Calculated properties

Formula & Symmetry & Theory & Remark & Calculated bandgap energy [eV] & lab value \\
\hline
tetragonal Cr1 In2 Te4 & I4/m & r²SCAN & - & 1.39 & - \\
Hf9Ta3Re2 & P63/mmc & GGA-PBEsol & - & 0.00 & - \\
orthorhombic Fe1 Ni1 O5 P1 & Pnma & r²SCAN & - & 1.48 & - \\
orthorhombic ordered K$_{2.5}$Na$_{0.5}$P & Pmmn & HSE & - & 0.85 & - \\
rhombohedral gadolinium oxyfluoride & - & GGA-PBE & - & 3.48 & - \\
monoclinic Br1 Cu1 Se1 Te1 & P2$_1$/c & HSE & - & 1.21 & - \\
monoclinic Mn2 O12 Pr1 Sb3 & P2 & r²SCAN & 4f levels left out & 2.33 & - \\
Au2In3Sb & Pn-3m & r²SCAN & - & 0.00 & - \\
rhombohedral rubidium hexafluoroscandate & R$\bar{3}$ & r²SCAN & - & 7.25 & - \\
triclinic As1 Br2 H1 O1 & P$\bar{1}$ & r2SCAN+D4 & - & 3.33 & - \\
cubic lithium perchlorate & P$\bar{4}$3m & HSE & - & 7.74 & - \\
2H-NbSe2 & P63/mmc & HSE & - & 0.00 & band gap 0 eV (2H, a metal, no gap) \\
monoclinic Au2 Hg1 Se2 & C2/c & HSE & - & 3.25 & - \\
tetragonal ordered Sr$_{0.2}$Ca$_{0.8}$O & I4/m & HSE & - & 5.17 & - \\
orthorhombic Mn1 O6 Pa2 & Immm & r2SCAN+rVV10 & - & 2.13 & - \\
orthorhombic As1 Ca1 Li1 & Pnma & HSE & - & 1.84 & - \\
tetragonal Cs2 Cu1 F6 & I4/mmm & HSE & - & 2.12 & - \\
cubic O6 Sc1 Sr2 V1 & Fm$\bar{3}$m & HSE & - & 2.67 & - \\
Li2Cu2HfS4 & Pma2 & GGA-PBE & - & 2.22 & - \\
LaPd3Pt2 & Imm2 & r²SCAN & - & 0.00 & - \\
monoclinic boron phosphate & Pc & r²SCAN & - & 7.91 & - \\
BaSrPI & R3m & DD-RSH-CAM with spin-orbit coupling & - & 2.67 & - \\
orthorhombic Cs2 Po2 Pt1 & Immm & r2SCAN+rVV10 & - & 0.83 & - \\
rhombohedral Br6 Li1 Mn1 Ru1 & R3 & r2SCAN+U+rVV10 & - & 0.25 & - \\